Calculated properties

Within r2SCAN, one He atom captured by the Ta monovacancy in tantalum heminitride (No. 162) (He adjacent to 3 N) is found to have a Bader charge on He of -0.08 e and a QTAIM atomic basin volume of He of 5.6 Å^3.
Within r2SCAN, one He atom captured by the O monovacancy in ruthenia (No. 136) (He with 3 Ru and 1 O neighbors) (remark: run without spin, though r2SCAN would give the crystal moments) is found to have a Bader charge on He of -0.04 e and a QTAIM atomic basin volume of He of 5.7 Å^3.